DFT results

With r2SCAN meta-GGA, we obtain for SrSO2 (space group Aea2) a ΔHf of -2.07 eV atom⁻¹.
Calculations on a substitutional Ge impurity at the S site (GeS) (site 3 of 3) in PdTa2S6 (space group C2/m) (1 in every 18 substituted) with r²SCAN+D3(BJ) yield an a-axis lattice constant of 11.80 Å, a b lattice parameter of 3.241 Å, a lattice constant c of 10.08 Å, an average distance from the dopant site to its 3 nearest neighbors of 2.558 Å and an atomic volume change ΔΩ/Ω0 of 0.514 %.
With DFT (PBEsol), we obtain for IrCaB (space group C2/m) a volume of 17.6 A^3/atom.
Calculations on substitutional Ag (AgIr) in fcc iridium (space group Fm-3m) (3.7% Ag substitution) with r2SCAN meta-GGA yield an a-axis lattice constant of 3.852 Å, an average distance from the dopant site to its 12 nearest neighbors of 2.759 Å and an atomic volume change ΔΩ/Ω0 of 0.616 %.
Calculations on the (1 0 1) Mo5Ta2 surface (space group I4/mmm) (d_slab = 9.4 Å) with SOGGA yield an electronic DOS in a window of about ±0.2 eV centered on the Fermi energy of 1.037 states/eV per atom.
Calculations on a substitutional Ti impurity at the Ta site (TiTa) (site 1 of 4) in Ta2CN (space group P-6m2) (4.17% Ti substitution) with r2SCAN meta-GGA yield an a-axis lattice constant of 2.989 Å, a lattice constant c of 22.89 Å, an average distance from the dopant site to its 6 nearest neighbors of 2.219 Å and an atomic volume change ΔΩ/Ω0 of -0.337 %.
Calculations on the (1 1 0) AcSCl surface (space group F-43m) (d_slab = 12.3 Å) with HSE06 hybrid DFT yield a valence band maximum below the vacuum level of 5.57 eV.
Calculations on Cd6K3Rb3AsP5 (space group P31m) with HSE06 hybrid DFT yield a ΔH_mix relative to RbKCd2P2 (P-3m1) and RbKCd2As2 (P-3m1) of 0.731 meV atom⁻¹.
With r2SCAN meta-GGA, we obtain for a neutral vacancy on the Sn sublattice (VSn) (site 1 of 2) in GeSiCSn (space group Pm) (32-atom host supercell) an electronic DOS in a window of about ±0.4 eV centered on the Fermi energy of 0.114 states/eV per atom.
With DFT (PBEsol), we obtain for the (100) surface of TlIn4I5 (space group Immm) (7.2 Å film) a theoretical energy gap of 0.96 eV.
With r2SCAN meta-GGA, we obtain for Ni substituting for Cr (site 1 of 2) in CaCrF5 (space group C2/m) (1 in 4) (remark: doubtful: the k-points may have missed a band edge, or a crossing of bands) a theoretical ε(lowest unoccupied) − ε(highest occupied) of 0.016 eV.
With WC, we obtain for a neutral vacancy on the F sublattice (VF) (5-fold site) in ZnCs2F5 (space group P4/mmm) (32-atom host supercell) an electronic DOS in a window of about ±0.4 eV centered on the Fermi energy of 0.528 states/eV per atom.
Calculations on a neutral Ag-on-Sc antisite in Mg2Sc2Ag3Zn (space group P-4m2) (32-atom cell) with r2SCAN meta-GGA yield an electronic DOS in a window of about ±0.4 eV centered on the Fermi energy of 0.511 states/eV per atom.
With DFT (PBEsol), we obtain for the (001) surface of LiBeN (space group P21/c) (7.1 Å film) a theoretical energy gap of 1.24 eV.
With HSEsol, we obtain for a neutral In-on-Bi antisite (InBi) in BiInAu4Sb2 (space group I4/mmm) (32-atom host supercell) an electronic DOS in a window of about ±0.4 eV centered on the Fermi energy of 0.406 states/eV per atom.
With DFT (PBEsol), we obtain for CuSr2 (space group C2/m) a bulk modulus of 17 GPa.
With r2SCAN meta-GGA, we obtain for a neutral vacancy on the Si sublattice (VSi) (site 3 of 4) in ordered W0.75Mo0.25Si2 (space group P4/mmm) (48-atom host supercell) a mean outward NN displacement Δr around the defect of -0.027 Å and a largest displacement magnitude among host-lattice atoms of 0.129 Å.
Calculations on a substitutional Cd impurity at the Mg site (CdMg) in AlPd5Mg2 (space group Pbam) (1 in every 8 substituted) with r²SCAN+SOC (remark: doubtful: it includes the strain energy of another functional's geometry) yield a substitution energy E_sub of 0.88 eV.
Calculations on Ga substituting for Si in MgSiO3 post-perovskite (space group Cmcm) (1 in 6) with DFT (PBEsol) yield an a-axis lattice constant of 2.731 Å, a b lattice parameter of 9.187 Å, a lattice constant c of 6.719 Å, an average distance from the dopant site to its 6 nearest neighbors of 1.958 Å and an atomic volume change ΔΩ/Ω0 of 3.025 %.
With HSE06 hybrid DFT, we obtain for the (1 0 0) Ni5Pt4 surface (space group I4/mmm) (d_slab = 15.6 Å) (remark: doubtful: it includes the strain energy of another functional's geometry) a specific surface energy of 1.35 J/m^2.
Calculations on the (100) surface of Ba8Ca (space group I4/mmm) (12.8 Å film) with r²SCAN+SOC (remark: doubtful: it includes the strain energy of another functional's geometry) yield a specific surface energy of 0.40 J/m^2.
Calculations on Hf substituting for Ti (next to 9 Pd and 5 Ti) in Ti3Pd5 (space group P4/mmm) (1 in 12) with r2SCAN meta-GGA yield an electronic DOS in a window of about ±0.4 eV centered on the Fermi energy of 0.670 states/eV per atom.
With r2SCAN meta-GGA, we obtain for a substitutional Al impurity at the In site (AlIn) (site 3 of 3) in ordered In0.875Ga0.125As (space group I-4m2) (1 in every 14 substituted) (remark: doubtful: it includes the strain energy of another functional's geometry) a substitution energy E_sub of -0.50 eV.
Calculations on the (001) surface of Ge3Si2 (space group I41/amd) (20.9 Å film, hydrogen-capped) with DFT-LDA yield an electron affinity χ of 3.96 eV.
Calculations on InCuTeS (space group Cc) with optPBE-vdW yield a ΔH_mix relative to CuInS2 (I-42d) and CuInTe2 (I-42d) of 21.74 meV atom⁻¹.
With DFT (PBEsol), we obtain for a substitutional H impurity at the O site (HO) (site 3 of 3) in hexagonal perovskite Ta4Ba5O15 (1 in every 15 substituted) (remark: doubtful) a net μ_spin per cell of 0.259 μ_B and a largest on-site spin moment of 0.059 μ_B.
Calculations on the (11-20) RhMgRbCl6 surface (space group P312) (d_slab = 6.2 Å) with r2SCAN meta-GGA yield a theoretical lowest direct bandgap of 1.304 eV.
With r2SCAN meta-GGA, we obtain for the (0 1 0) SnSi3C surface (space group Imm2) (d_slab = 7.5 Å) a work function φ of 4.72 eV.
Calculations on the (1 0 0) ordered Cd0.8Hg0.2Se0.2Te0.8 surface (space group Imm2) (d_slab = 4.5 Å) with DFT (PBEsol) yield an electron affinity χ of 3.57 eV.
With HSE06 hybrid DFT, we obtain for BaTa2O6 (space group P-31m) a volume of 15.7 A^3/atom.
Calculations on a substitutional O impurity at the P site (OP) in PdSrP (space group I41md) (1 in every 10 substituted) with HSE06 hybrid DFT yield a substitution energy E_sub of -0.09 eV.
Calculations on MgBePo2 (space group P-4m2) with TASK yield a theoretical energy gap of 2.57 eV.